Simulation summary

PET-OMAD-S (machine-learned potential) predicts that Sn at the Al position (Sn_Al) (next to 9 Al and 3 Ti) in Al10MoTi (R-3, rhombohedral) (1 in 40) has a substitution energy E_sub of 0.61 eV.
DFT (r2SCAN) predicts that Hf substituting for Ti in ThTi2O6 (C2/c) (1 in 8) (remark: doubtful) has a substitution energy E_sub of -0.75 eV.
DFT-PBEsol predicts that Cu at the Al position (Cu_Al) (6-fold site) in Al2GaCo2 (P3m1, trigonal) (1 in 12) has a substitution energy E_sub of 1.54 eV.
optB88-vdW gives Pt at the Pd position (Pt_Pd) in ThCr2Si2-type Pd2BaAs2 (I4/mmm, tetragonal) (1 in 10) (remark: doubtful: it includes the strain energy of another functional's geometry) a substitution energy E_sub of 0.10 eV.
DFT-PBE predicts that Ag at the Ca position (Ag_Ca) in MgCaF4 (P4/mmm, tetragonal) (1 in 4) (remark: doubtful: it includes the strain energy of another functional's geometry) has a substitution energy E_sub of 9.03 eV.
LAK predicts that O at the N position (O_N) (site 2 of 4) in GaIn3N4 (P3m1, trigonal) (1 in 16) (remark: doubtful: it includes the strain energy of another functional's geometry) has a substitution energy E_sub of -2.34 eV.
MACE-MPA-0 (machine-learned potential) gives Sb substituting for Ge (site 1 of 2) in HfSnGe2O8 (I-4) (1 in 8) a substitution energy E_sub of 0.42 eV.
DFT-PBEsol gives Sb at the Ge position (Sb_Ge) (site 2 of 2) in ZrHfGe2O8 (I-4, tetragonal) (1 in 4) (remark: doubtful) a substitution energy E_sub of 2.65 eV.